Simulation summary

r2SCAN meta-GGA predicts that orthorhombic Y₂TeO₆ (P2₁2₁2₁, #19) (temperature: 300 K) has a phonon thermal conductivity of 4.3 W/mK, a κL (isotopically pure) of 4.4 W/mK, a κ_lat (grain size 100 nm) of 2.9 W/mK, a lattice thermal diffusivity of 1.8 mm²/s, an isochoric heat capacity per unit volume of 2.37 MJ/(m³ K) and a mode-heat-capacity-weighted average anharmonic linewidth as a percentage of frequency of 1.6.
r2SCAN + spin-orbit coupling gives hole carriers in monoclinic BaZr₂O₅ (C2/m, #12) a thermoelectric power (TEP) at 600 K with doping of 1e+18 per cubic centimetre of 725 uV/K, a thermoelectric power (TEP) at 600 K with doping of 1e+19 per cubic centimetre of 527 uV/K, a thermoelectric power (TEP) at 600 K with doping of 1e+20 per cubic centimetre of 329 uV/K and a thermoelectric power (TEP) at 600 K with doping of 1e+21 per cubic centimetre of 144 uV/K.